DFT results

When orthorhombic Y2BiO2 (112) (space group Cmce, #64) is calculated with r²SCAN+rVV10, the γ_surf is 1.1 J m-2.

When tetragonal CdBeTe2 (114) (space group I-42d, #122) is calculated with r²SCAN+rVV10, the γ_surf is 0.6 J m-2.